Calculated properties

With LAK, we obtain for Cu3AsS4 [P-43m] ([110] axis strained uniaxially by +2%) a DOS within ~0.2 eV of EF of 0.272 states/eV per atom.
With r²SCAN+rVV10, we obtain for Cu2GeS3 [Imm2] ([001] axis strained uniaxially by +1.2%) a DOS within ~0.2 eV of EF of 0.053 states/eV per atom, a strain-induced change in total energy of 0.458 meV per atom and an axial stress under uniaxial loading (tensile positive) of 0.688 GPa.
Calculations on ScRhAu2 [P4/mmm] with BEEF-vdW yield a DOS within ~0.2 eV of EF of 0.189 states/eV per atom.
Calculations on NiAs-type AlP (8 GPa) with HSE06 hybrid DFT yield a DOS within ~0.2 eV of EF of 0.090 states/eV per atom.